We ran r2SCAN+rVV10 on In4HgBr4 [No. 12] and found that its hole effective mass along b is 0.62 m_0, its m_h* (11° from a*) is 0.68 m_0 and its hole band mass in a direction inclined at 11° to [001] is 1.7 m_0.